{"compound": "H-passivated Si(001)-2×1", "system": "band of the antisymmetric B-H stretch of BH2 bonded to two Si (one mode per cell) at the reacting site after the step BH3(g) + H* → BH2* + H2(g) (at a surface Si atom), cell covering 2.4 square nanometres", "method": "r2SCAN+rVV10", "remark": "not checked against measurements; this method's intensities are noisy on Si and Ge, and weak ones by twofold or more; the product may have lower forms", "out-of-plane IR intensity per cell [km/mol]": 0.0}
{"compound": "OH-terminated α-cristobalite SiO2(101) with 4.9 single Si-OH groups per nm²", "system": "band of the Hf-Cl stretch of Cl bonded to Hf (one mode per cell) at the reacting site after the step O-HfCl3* + NH3 → O-HfCl2(NH2)* + HCl (earlier: HfCl4 binds at O-H and loses Cl as HCl), cell covering 1.6 square nanometres", "method": "r2SCAN+rVV10", "remark": "not checked against measurements; the product may have lower forms; less sure, as it couples to atoms that were held", "out-of-plane IR intensity per cell [km/mol]": 35}